Calculated properties

The (10-14) surface plane of scandium bismuth selenide (Sc2BiSe) in R-3m was studied in r²SCAN+rVV10, where its surface energy equals 0.62 J m⁻².
Within DFT (r2SCAN), the (110) surface plane of thorium hafnium nitride (ThHf2N4) in Cmcm is found to have a surface energy of 1.60 J m⁻².
Within r²SCAN+rVV10, a (0001)-oriented Ca2AsI surface in R-3m is found to have a surface energy of 0.45 J m⁻².
Within r²SCAN+rVV10, a (103)-oriented Te5O4F22 surface in I41/a is found to have a surface energy of 0.12 J m⁻².
Within DFT (r2SCAN), a (021)-oriented CuSi2Sb3 surface in Cc is found to have a surface energy of 0.63 J m⁻².
a (111)-oriented barium cuprate surface in Cmcm was studied in DFT (r2SCAN), where its surface energy equals 0.57 J m⁻².
Within DFT-PBEsol, the (103) surface plane of La-Ir compound La4Ir in I41/amd is found to have a surface energy of 0.83 J m⁻².
Within DFT (r2SCAN), the (100) surface plane of potassium niobium fluoride (K2Nb3F9) in P-1 is found to have a surface energy of 0.24 J m⁻².
The (0001) surface of ScIn2S4 in R-3m was studied in rev-vdW-DF2, where its surface energy equals 0.14 J m⁻².
The (310) surface plane of Mo-Ir compound MoIr2 in Cmcm was studied in DFT (r2SCAN), where its surface energy equals 3.08 J m⁻².
The (21-31) surface plane of niobium molybdenum tin silicide (Nb3Mo3SnSi) in R3 was studied in DFT (r2SCAN), where its surface energy equals 2.45 J m⁻².
Within DFT (r2SCAN), the (21-30) surface of BaAg3Cd2 in P6/mmm is found to have a surface energy of 0.71 J m⁻².
The (10-11) surface plane of Y-Pt-Ag compound Y3PtAg2 in P-3m1 was studied in DFT (r2SCAN), where its surface energy equals 1.09 J m⁻².
a (301)-oriented orthorhombic holmium orthochromite surface was studied in r²SCAN+U (remark: may be polar), where its surface energy equals 1.96 J m⁻².
Within DFT (r2SCAN), the (302) surface of Zr5Si4 in P41212 is found to have a surface energy of 2.03 J m⁻².
Within RPBE, a (001)-oriented stannite copper cadmium tin selenide surface is found to have a surface energy of 0.06 J m⁻².
Within r²SCAN+rVV10, a (02-21)-oriented L11 NiCu surface is found to have a surface energy of 2.45 J m⁻².
Within DFT (r2SCAN), the (20-21) surface plane of W-Ru compound WRu3 in P63/mmc is found to have a surface energy of 3.00 J m⁻².
Within DFT (r2SCAN), the (201) surface plane of rhodium platinum germanide (Rh16Pt7Ge) in Cm is found to have a surface energy of 2.39 J m⁻².
Within DFT (r2SCAN), the (10-10) surface plane of Fe-Co compound Fe7Co2 in P-3m1 is found to have a surface energy of 2.77 J m⁻².
Within DFT-PBEsol, the (101) surface plane of lanthanum iridium germanide (La3IrGe2) in Pnma is found to have a surface energy of 0.75 J m⁻².
The (102) surface of CaYPt4Si4 in P4mm was studied in DFT (r2SCAN), where its surface energy equals 1.34 J m⁻².
Within r²SCAN+rVV10, a (10-1)-oriented In3AsTe3 surface in Cm (remark: perhaps lowered by a distortion) is found to have a surface energy of 0.51 J m⁻².
a (0001)-oriented CdI2-type zirconium(IV) telluride surface was studied in r²SCAN+rVV10, where its surface energy equals 0.17 J m⁻².